| compound | symmetry | system | method | remark | result |
|---|---|---|---|---|---|
| α-cristobalite SiO2(101) with 4.9 single silanols per nm² | - | band of the Si-O stretch of OH bonded to Si (the higher in wavenumber of 2 such; one mode per cell) at the reacting site after the step O-SiMe3* + SiH2(NEt2)2 → O-SiH2(NEt2)* + SiMe3(NEt2) (earlier: SiMe3(NMe2) binds at O-H and loses NMe2 as HNMe2), 1.6 nm² cell | r²SCAN+rVV10 | such values missed their lab check in r2SCAN+rVV10; the product may have lower forms | harmonic wavenumber 968 cm-1; harmonic wavenumber with D in place of H 961 cm-1 |
| bare Cu(110) | - | band of the Mo-O stretch of O bonded to two Cu and Mo (one mode per cell) at the reacting site after the step MoO2Cl2 → MoO2Cl* + Cl*, 1.1 nm² cell | GGA-PBEsol | such values missed their lab check in r2SCAN+rVV10; the product may have lower forms | harmonic wavenumber 732 cm-1 |
| pristine Mo(110) | - | gain peak (mostly the symmetric C-H stretch of CH3 bonded to Pt) in the infrared difference spectrum (after less before, reacting groups only, field normal to the surface, 20 cm-1 line width) of the step Pt(MeCp)Me3 → Pt(MeCp)Me2* + Me*, 1.1 nm² cell | r²SCAN+rVV10 | such values missed their lab check in r2SCAN+rVV10; other bonds also changed, which the equation doesn't show; the product may have lower forms | harmonic wavenumber 2990 cm-1 |
| β-Si$_3$N$_4$(0001) covered with NH$_2$ (6.0 nm⁻²) and NH (6.0 nm⁻²) | - | band of the antisymmetric Si-C stretch of CH3 bonded to Si (mixed with the rock of CH3 bonded to Si; skeletal bend at Si bonded to two C and two N; the higher in wavenumber of 2 such; one mode per cell) at the reacting site after the step N-H* + SiMe2(NMe2)2 → N-SiMe2(NMe2)* + HNMe2, 1.5 nm² cell | rev-vdW-DF2 | such values missed their lab check in r2SCAN+rVV10; the product may have lower forms | harmonic wavenumber 765 cm-1 |
| clean α-Al$_2$O$_3$(0001) surface | - | band of the antisymmetric Si-C stretch of CH3 bonded to Si (mixed with the rock of CH3 bonded to Si; skeletal bend at Si bonded to two C, N and O; the higher in wavenumber of 2 such; one mode per cell) at the reacting site after the step SiMe2(NMe2)2 → SiMe2(NMe2)* + NMe2*, 1.4 nm² cell | rev-vdW-DF2 | such values missed their lab check in r2SCAN+rVV10; other bonds also changed, which the equation doesn't show; the product may have lower forms | harmonic wavenumber 808 cm-1 |
| bare Si(001)-2×1 | - | band of the bend of SiH bonded to C and two Si (mixed with the antisymmetric Si-C stretch of C bonded to four Si; skeletal bend at C bonded to four Si; the lower in wavenumber of 2 such; one mode per cell) at the reacting site after the step SiH2Cl2(g) → SiHCl2* + H* (at the two atoms of one dimer (bare Si and bare C)), 2.4 nm² cell | r²SCAN+rVV10 | the product may have lower forms; less sure, as it couples to atoms that were held | harmonic wavenumber 601 cm-1; harmonic wavenumber with D in place of H 453 cm-1 |
| monoclinic Ga$_2$O$_3$ | - | C replacing O next to N replacing O, charge +1, at a 3-fold site of O, C1 symmetry, local vibrational mode: the 2nd highest of 2 | r²SCAN | its lab check passed, but had no case like this; may lie within the host's longitudinal optical band | harmonic wavenumber 828 cm-1; harmonic wavenumber (¹⁵N in place of ¹⁴N at the defect's N) 822 cm-1 |
| HfZrO$_4$ | Pc, #7 | N replacing O next to Si replacing Hf, polar orthorhombic phase, Hf and Zr in alternate (001) planes, charge +2, at a 4-fold site of O, C1 symmetry, local vibrational mode: the highest of 4, mainly a stretch of O-N | PBEsol at r²SCAN's lattice | its lab check passed, but had no case like this | harmonic wavenumber 1077 cm-1 |